First-principles data

[RPBE] C diffusion along the Σ11 (113)[1-10] symmetric tilt grain boundary in bcc Mo (remark: the same calculation in r2SCAN missed its lab check): segregation energy from its most stable site in bulk Mo (negative if bound) = -2.78 eV